Within DFT (r2SCAN), substitutional nitrogen on the oxygen site paired with a vacancy on the oxygen sublattice in beta-gallium sesquioxide (C2/m) (O sites with 3 Ga ligands, mean bond length 1.91 Å, and 4 Ga ligands, mean bond length 2.01 Å, net spin moment 0 μB when the charge is +1 and 1 μB when it is 0, metastable geometry at charge +1) (remark: one charge is never the lowest (negative U); such energies were too low in their lab check) is found to have a vertical photoionization energy (electron release from charge 0) of 2.21 eV.